Calculated properties

formula, space group, system, functional, remark, result
bare Cu(111) surface, -, "band of the symmetric Mo-C stretch of C bonded to Mo and O (mixed with the skeletal bend at C bonded to Mo and O; one mode per cell) at the reacting site after the step Mo(CO)6 → Mo(CO)5* + CO*, computational cell 0.9 nm² in area", r²SCAN+rVV10, not checked against measurements; the product may have lower forms, IR intensity per cell from the dynamic dipole normal to the surface 2.1 km/mol
reaction MoH2Cp2(g) + 2 SiH3CH3(g) → MoSi2(s) + 12/5 CpH(g) + 24/5 H2(g), -, -, ωB97M-V with measured sublimation enthalpies and rev-vdW-DF2's formation energy of the solid, this method missed its lab check, reaction enthalpy ΔH at T = 298 K -0.26 eV
titanium monoaluminide, "P4/mmm, tetragonal", "freestanding [110]-oriented nanowire, 0.93 nm in diameter,, Miller indices of the 4-atom cell, 12 atoms per periodic unit, composition Al6Ti6", PBEsol on rescaled r²SCAN geometries, this method missed its lab check on elements' work functions, work function 4.22 eV
amorphous SiO2 with a surface OH density of 4.1 nm⁻², -, "band of the Si-O stretch of OH bonded to Si (mixed with the Si-O stretch of O bonded to Hf and Si; 2 modes per cell) at the reacting site after the step O-H* + O-Hf(C5H5)(NMe2)2* → (O)2Hf(C5H5)(NMe2)* + HNMe2 (earlier: HfCp(NMe2)3 binds at O-H and loses NMe2 as HNMe2), computational cell 1.5 nm² in area", DFT-PBEsol, "not checked against measurements; one small patch, and a learned potential made the glass; the product may have lower forms", IR intensity per cell from the dynamic dipole normal to the surface 5.8 km/mol
4H-carborundum, -, "Se_C, 4H polytype, charge +1, spin 1/2, on the hexagonal site of C, about Cs symmetry, nucleus: Si with 4 C at 1.88 to 1.90 Å, 2.68 Å from the atom with the most spin", r²SCAN on HSE06 geometries, the isotropic part lacks core polarization, isotropic ²⁹Si hyperfine parameter A_iso 5.20 MHz; b(²⁹Si) (A∥ = a + 2b) -1.91 MHz
amorphous phase of Si2N2O, -, "reaction Si-O + CH3OH → Si-OCH3 + H-O of one molecule with one Si-O bond, typical-bond average, N = 3", PBE0-D3(BJ) on r²SCAN+rVV10 geometries, "barely checked against measurements; a learned potential made the glass; probably about 0.2 eV too low, to judge by coupled cluster on molecules; at some sites the attacked bond doesn't fully break; at some sites a higher saddle may lie on the way", transition state energy E_TS (referenced to the free gas and pristine glass) 3.28 eV
"indium gallium oxide (amorphous, 1 In per 1 Ga)", -, "Ga atom (bonded to 4 O; 1.75 Å from the defect) at an O vacancy (charge +2; the missing O was bonded to 1 In and 2 Ga; nearest metals Ga at 1.7 Å, Ga at 1.8 Å, In at 2.1 Å, Ga at 2.9 Å and Ga at 3.2 Å)", DFT (r2SCAN), such values missed their lab check; a learned potential made the glass; includes a lasting rearrangement of the glass, ⁷¹Ga NMR quadrupolar coupling parameter C_Q 17.1 MHz; asymmetry η_Q of the quadrupole coupling tensor 0.38
tetragonal BaTiO3, P4mm, La on Ti's site, r²SCAN with HSE06 band edges, the perfect host is probably unstable at 0 K; less sure for a partly filled d or f shell; the host's gap is unsure; this method missed its lab check, (1-/1+) transition level above the valence band 0.53 eV; (1-/1+) transition level below the conduction band 2.78 eV
bare anatase TiO2(101), -, "Cl atom (bonded to Si) of intact adsorbed SiHCl3, coverage 0.86 per nm²", r²SCAN on r²SCAN+rVV10 geometries, "at best metastable, as a reacted form is lower", "ground-state q_Bader(Cl) -0.73 e; Bader atomic charge q(Cl) in the core-hole final state, hole charge counted 0.05 e; change in adsorbate Bader electron population from the ground state to the core-hole state (overestimates electron transfer) 0.08"
"indium gallium oxide (amorphous, 1 In per 5 Ga)", -, "Ga atom (bonded to 4 O at 1.86 to 1.88 Å), defect-free, melt-quenched sample 8", HSE06 on r²SCAN geometries, such values missed their lab check; a learned potential made the glass, ⁷¹Ga NMR quadrupolar coupling parameter C_Q 17.6 MHz
amorphous oxide with a metal composition of In:Ga:Zn = 1:3:2, -, "Zn atom (bonded to 4 O; 2.86 Å from the defect) at an O vacancy holding two H (charge +2; as one H on metal and a hydroxyl; the missing O was bonded to 1 Ga and 3 Zn; nearest metals Zn at 1.8 Å, Zn at 1.9 Å, Ga at 2.2 Å, Zn at 2.9 Å and Ga at 3.3 Å)", HSE06 on r²SCAN geometries, such values missed their lab check; a learned potential made the glass, zinc-67 quadrupolar coupling C_Q 15.7 MHz
diamond cubic Si, Fd-3m, "Bi on Si's site next to Te on Si's site, net spin 1 μB at charge +2 and 0 μB at charge +1", DD-r²SCAN, one charge is never the lowest (negative U); it has rearranged away from the named sites; the pair isn't bound at some charges, (1+/2+) double donor level above the valence band 0.09 eV; (1+/2+) double donor level below the conduction band 1.06 eV
amorphous oxide with a metal composition of In:Ga:Zn = 3:2:1, -, "O atom (neighbours Ga at 1.80 Å (which has 4 O), Zn at 1.91 Å (5 O), Zn at 1.92 Å (4 O)), defect-free quenched configuration #5, spectral broadening 1 eV, measured ZnO peak used as the energy calibration standard", r²SCAN with half a core hole, not checked against measurements; a learned potential made the glass, maximum cross-section σ_max of the 1st of 2 O K-edge absorption peaks 1.46 Mb; O K-edge absorption cross section at the 2nd of 2 peaks 0.89 Mb
cleavage by H3PO4 in water of the Si-O bond linking SiH(CH3)2 and OSiH3 in a cluster model of a silylated oxide or low-k film, -, "direct mechanism with no adduct intermediate, 3 additional explicit waters, etchant concentration 1 mol/L", PBE0-D3(BJ)/SMD//B3LYP-D4, this method missed its lab check, "ΔG‡(25 °C, largest rise from reactants or any earlier minimum) 88.7 kJ mol⁻¹; log10 of the pseudo-first-order Eyring rate constant per bond in s⁻¹ at 25 °C and 1 mol/L etchant -2.7"
baddeleyite (zirconium(IV) oxide), -, "nearest-neighbor La_Zr–C_O pair, charge +3, at a 3-fold site of O, C1 symmetry, local vibrational mode: the highest of 3", DFT (r2SCAN), "its lab check passed, but had no case like this; the structure may be metastable in r2SCAN", ¹²C→¹³C isotope shift of the harmonic frequency for the defect's C atom -29.4 cm⁻¹
LiF (100) surface, -, "ligand transfer F* + NbCl5 → Cl* + NbFCl4, which hands Cl to a top Li atom (originally bonded to 5 F), periodic surface cell, 1.18 nm² in area", HSE06-D3(BJ)//r²SCAN+rVV10, not checked against measurements, "adsorption energy of the unreacted molecule (negative = exothermic) -1.58 eV; energy of the separated products relative to the separated reactants -0.04 eV; energy change from the separated reactants to the products as adsorbed, desorption not included -1.37 eV; E_des of the gaseous product 1.33 eV"
Co(EtCp)2 adsorbed on Si-terminated CoSi2(111) precovered with 6.1 Co per nm², -, 1.49 nm² cell, rev-vdW-DF2, -, q_Bader(ads) 0.06 e; Δφ on adsorption -1.35 eV; maximum harmonic vibrational wavenumber of the adsorbate 3148 cm⁻¹
zinc impurity at the CSL Σ9 (114)[1-10] symmetric tilt boundary in fcc rhodium, -, "solute swapped for a Rh atom 1.1 Å from the plane of the boundary, one per 1.23 nm² of boundary area", DFT (r2SCAN), this method missed its lab check, "dopant or impurity segregation energy, bulk Rh substitutional site as zero (negative if trapped) -0.20 eV"
one nitrogen atom introduced into the amorphous Ta4N structure, -, "mean over sampled cells, zero-point vibrations neglected", PBEsol on rescaled r²SCAN geometries, "not checked against measurements; exchange with the host's own atoms wasn't searched, and may be easier; for H in metallic glasses such barriers are mostly above the measured ones; a learned potential made the glass", per-atom permeation barrier relative to gaseous N2 -0.78 eV; diffusion activation energy 2.17 eV
gaseous MoFCl3, -, name: trichlorofluoromolybdenum, G0W0@ωB97X-D3(BJ)//ωB97X-D3(BJ), not checked against measurements, "IE of occupied level 7, numbered from the top with degenerate levels merged 13.9 eV; IE of occupied level 8, numbered from the top with degenerate levels merged 14.0 eV; IE of occupied level 9, numbered from the top with degenerate levels merged 14.2 eV; IE of occupied level 10, numbered from the top with degenerate levels merged 15.8 eV; IE of occupied level 11, numbered from the top with degenerate levels merged 16.3 eV; IE of occupied level 12, numbered from the top with degenerate levels merged 16.7 eV"
H2O2/(2×1)-O/W(110) with half a monolayer of threefold-site O, -, "undissociated, 0.88 molecules/nm²", r²SCAN+rVV10, "at best metastable, as a reacted form is lower in r2SCAN+rVV10", deformation energy of the surface 0.12 eV; E(adsorbate in adsorbed geometry) − E(relaxed free adsorbate) 0.05 eV; adsorbate-surface interaction energy E_int at the adsorbed geometry -1.07 eV; non-local van der Waals contribution to the adsorption energy -0.26 eV; ΔZPE_ads 0.06 eV; maximum harmonic frequency of the adsorbate 3592 cm⁻¹
Sc in place of one Al atom 5.7 Å below the Al-terminated NiAl(100) surface, -, -, r²SCAN+rVV10 on rescaled rev-vdW-DF2 geometries, the same calculation in rev-vdW-DF2 missed its lab check on pure metals; the clean slab may be magnetic, formation energy of substitutional Sc on the Al site (referenced to the elemental solids) 0.79 eV
baddeleyite-type hafnium(IV) oxide, -, "Hg_Hf, defect charge -1, electron spin 1/2, point symmetry ~C1", hybrid DFT (HSE06), -, spin population summed over all Hf atoms -0.01 electrons; spin population summed over all Hg atoms 0.19 electrons; spin population summed over all O atoms 0.82 electrons
a 6-layer stack of WS2 in AbA BcB AbA CaC BcB CaC stacking, -, "sites lettered from the bottom, anions in capitals", r²SCAN+rVV10, -, interlayer spacing between layers 1 and 2 from the bottom (nearest atomic planes) 3.131 Å; interlayer spacing between layers 2 and 3 from the bottom (nearest atomic planes) 3.120 Å; interlayer spacing between layers 3 and 4 from the bottom (nearest atomic planes) 3.118 Å; interlayer spacing between layers 4 and 5 from the bottom (nearest atomic planes) 3.120 Å; interlayer spacing between layers 5 and 6 from the bottom (nearest atomic planes) 3.132 Å